First-principles data

- Hf4CoSi [P4/mcc]: r2SCAN (remark: the magnetic order is undecided) largest atomic magnetic moment 0.24 Bohr magnetons, magnetization 0.00 T, unsigned degree of spin polarisation at EF 0.00 %, energy by which FM order is favored over the best competing order -3 meV per magnetic atom